C2H8N8O6Sr (space group C2/c, monoclinic) was studied in r2SCAN+rVV10, where its m_n* at 8° to the bc-plane normal equals 17 m0, its m_e*[010] equals 21 m0 and its conduction-band effective mass at 8° from the c axis equals 40 m0.

Mg2CuIn8 (space group P4/mmm, tetragonal) was studied in r2SCAN meta-GGA, where its reflectance at 450 nm equals 88 %, its reflectance at 550 nm equals 88 %, its reflectance at 633 nm equals 87 % and its reflectance at 650 nm equals 87 %.

Within r2SCAN meta-GGA, ScFe4Sb12 (space group Im-3) is found to have a n(Sb 5p) per atom summed over filled states of 3.3 and a normalized first moment of the occupied Sb 5p projected density of states about E_F of -3.27 eV.

Within r2SCAN+U, NaMn3(HPO4)2(PO4) (space group C2/c) is found to have a b-axis hole effective mass of 1.8 m0, a hole effective mass m_h* at 2° from [100] of 5.7 m0 and a hole mass 2° off the ab-plane normal of 32 m0.

Within r2SCAN meta-GGA, CaNb4Se8 (space group C2/m) is found to have a 3d-projected local density of states at the Fermi level per eV per calcium atom of 0.011, a 4d-projected local density of states at the Fermi level per eV per niobium atom of 0.14 and a 4p-projected local density of states at the Fermi level per eV per selenium atom of 0.020.

HgMnIO6 (space group C2, monoclinic) was studied in r2SCAN meta-GGA, where its ω_p equals 0.87 eV, its rms electron group velocity at E_F equals 1.91 ×10⁵ m/s, its ρλ equals 219 ×10⁻¹⁶ Ω m², its minimum plasma frequency equals 0.82 eV, its maximum Drude plasma frequency equals 0.92 eV and its figure of merit ρλ along the optimal transport axis equals 153 ×10⁻¹⁶ Ω m².

Within r2SCAN meta-GGA, MnPd14Cu (space group P4/mmm, tetragonal) is found to have a ΔE_f of -0.11 eV atom⁻¹.

HgB12H12 (space group C2/c) was studied in r2SCAN meta-GGA, where its average electron effective mass equals 1.70 m0.

NbMo5 (space group C2/m, monoclinic) was studied in r2SCAN meta-GGA, where its elastic stiffness constant C46 equals 0.0 GPa.

Y6Si5 (space group Ibam, orthorhombic) was studied in r2SCAN meta-GGA, where its CIE 1976 lightness equals 74, its CIELAB a* equals 2, its colour coordinate b* equals -1 and its C* equals 2.

Sr2IrAuC (space group P4/mmm, tetragonal) was studied in r2SCAN meta-GGA, where its average volume per atom equals 23.1 Å^3/atom.

Hf2Pd3Zn (space group P4mm, tetragonal) was studied in r2SCAN meta-GGA, where its compression modulus equals 161 GPa.